Computed values

At the HSE06@PBE level, an ultrathin sheet of GaS shows an EA of 3.34 eV.
According to PBE0, Hf2ZrSnSi4O16 (P-4m2) has a calculated band gap of 5.81 eV.
At the r2SCAN level, ZnAg3 (P63/mmc) shows a theoretical density of 9.799 g/cm3, a mean NN distance of 2.831 Å, a unit-cell parameter a of 5.722 Å, a lattice constant c of 4.649 Å, a Zn–neighbour distance averaged over the 12 closest atoms of 2.851 Å and an Ag–neighbour distance averaged over the 12 closest atoms of 2.858 Å.
According to PBE, monoclinic CdMg3O6Zn2 (Pm, #6) has a unit-cell parameter a of 5.765 Å, a unit-cell parameter b of 3.317 Å and a lattice constant c of 8.146 Å.
At the PBEsol level, orthorhombic In3MgPt4Zn4 (Pmm2, #25) shows a volume per atom of 16.5 Å³/atom.
At the PET-MAD-S 1.6 (machine-learned potential) level, a (11-20) slab of trigonal AsGaIn2N2 (P3m1, #156) (3.6-Å-thick slab) shows an E_surf of 0.31 J/m2.
According to MACE-MPA-0 (machine-learned potential), Cd2Mg8S8TeSe (Pm) has an enthalpy of formation of -1.17 eV per atom.
At the PBE+D3(BJ) level, a neutral native As interstitial in trigonal Al2AsBi (P3m1, #156) (36 atoms per supercell, pure elements as reference) (remark: doubtful: it includes the strain energy of another functional's geometry) shows a formation energy of 1.21 eV.
At the revPBE level, a (100) slab of O2Ti-II (Pbcn, #60) (9.2-Å-thick slab) (remark: doubtful: it includes the strain energy of another functional's geometry) shows an E_surf of 0.92 J/m2. Experiment gives O2Ti (rutile, P42/mnm) a mean surface energy of 2.2 J/m² (calorimetry).
According to PBEsol, monoclinic Nb3O4S4Ta3 (Pm, #6) has a volume per atom of 16.3 Å³/atom.
At the LDA level, a sheet of HfTiS4 (P2/m) (3 layers) shows an EA of 6.01 eV.
At the PET-MAD-S 1.6 (machine-learned potential) level, a (11-20) slab of rhombohedral CNTi2 (R-3m, #166) (4.5-Å-thick slab) shows an E_surf of 3.77 J/m2.